GaZrN$_2$ [C2/m] was studied in vdW-DF3-opt2, where its density of states within about 0.4 eV of the Fermi level equals 0.254 states/eV per atom.

CdMnTe$_2$ [Pmm2] (lattice fixed to that of CdZnTe$_2$) was studied in HISS, where its net magnetic moment equals 1.2 μB/atom.

Within HSE06, AgCuCdSnSeS$_3$ [P1] is found to have a calculated band gap of 1.1 eV.

RbLaSnBr$_6$ [P312] (under biaxial strain of -1% in the (11$\bar{2}$0) plane) was studied in HSE06, where its calculated band gap equals 4.3 eV.

Within HSE06, cubic Laves phase NbCr$_2$ (uniaxially strained by +2.4% along [110]) (remark: doubtful: this method may have relaxed the cell to another structure than the given one) is found to have a density of states within about 0.2 eV of the Fermi level of 0.425 states/eV per atom, an energy relative to the unstrained cell of -10.17 meV/atom and a uniaxial stress, positive in tension of -6.824 GPa.

Within vdW-DF2, Cs$_2$AuBr [R$\bar{3}$m] is found to have a mean electron effective mass of 0.41 m_e.

3R-molybdenum ditelluride (at a pressure of 6 GPa) was studied in r2SCAN+rVV10, where its change in volume equals -10.55 %.

Within G0W0+BSE, Ba2SiGeO6 [P21] is found to have a binding energy of the lowest direct exciton of 0.795 eV, an energy of the lowest bright exciton of 5.902 eV and a refractive index at 589 nm with excitons of 1.774.

Within SCAN, RuPdZn$_2$ [Fm$\bar{3}$m] is found to have a formation energy of -0.2 eV/atom.

Ba2SrMn2O8 [R-3m] (+1.5% biaxial strain in the (0001) plane, other dimensions held) was studied in PBEsol (remark: without LO-TO splitting), where its highest zone-center phonon frequency equals 854 cm-1.

Within r²SCAN, PdNi$_2$AgSn$_2$ [Cmmm] (under biaxial strain of +0.8% in the (100) plane) is found to have a lowest optical phonon at the zone centre (negative if imaginary) of 32.62 cm⁻¹.

Ca$_6$SSe$_5$ [C2/m] was studied in r2SCAN+D4 (remark: doubtful), where its mean electron effective mass equals 0.40 m_e.

Within rev-vdW-DF2, TaZr$_2$TiN$_4$ [Pmm2] is found to have a formation energy of -1.7 eV/atom.

Within LAK, MgZr [P4/nmm] (remark: doubtful: it relaxed to a cell whose proportions differ from the given one's by over 8%) is found to have a density of states within about 0.2 eV of the Fermi level of 0.751 states/eV per atom and a mean Fermi velocity of 3.538 10⁵ m/s.

Al3BN4 [P-43m] was studied in rev-vdW-DF2, where its lowest optical phonon at the zone centre (negative if imaginary) equals 334.4 cm⁻¹.

MgIn$_2$ [C2/c] was studied in PBEsol, where its volume equals 24 Å³/atom.

HgZn$_3$Se$_3$Te [Pmm2] was studied in PET-OMAD-S (machine-learned potential), where its lowest optical phonon at the zone centre (negative if imaginary) equals 30.69 cm⁻¹.

TaV$_2$C$_2$ [Immm] was studied in LDA, where its formation energy equals -0.6 eV/atom.

Zr4RhGa [I422] was studied in HSE06, where its density of states within about 0.2 eV of the Fermi level equals 0.592 states/eV per atom.

Mg2Al3GaO8 [R-3m] was studied in MACE-MPA-0+D3(BJ) (machine-learned potential), where its shear modulus (Hill average) equals 92.57 GPa, its Young's modulus (Hill average) equals 238.8 GPa, its highest zone-centre vibration of the computed cell equals 728.7 cm⁻¹, its energy of mixing from MgAl2O4 and MgGa2O4 in the Fd-3m structure equals 6.340 meV/atom, its Poisson's ratio (Hill average) equals 0.290 and its longitudinal speed of sound in a polycrystal equals 8.867 km/s.

Within HSE06, CuGaI$_4$ [I$\bar{4}$] is found to have a calculated smallest direct gap of 2.927 eV.

InSeH [P$\bar{1}$] (lattice fixed to that of AuSeH) was studied in rVV10, where its mean distance to the nearest neighbour equals 1.995 Å and its mean distance from the In site to its first shell of neighbours equals 2.824 Å.

TiIrPtNi [Pmmm] was studied in PET-OMat-S (machine-learned potential), where its bulk modulus equals 237 GPa.

BeZnTe$_2$ [R3m] (+2.4% biaxial strain in (0001), no Poisson relaxation) was studied in r²SCAN, where its mean distance to the nearest neighbour equals 2.533 Å, its shortest distance from Te to its first shell of neighbours equals 2.459 Å and its longest distance from Te to its first shell of neighbours equals 2.656 Å.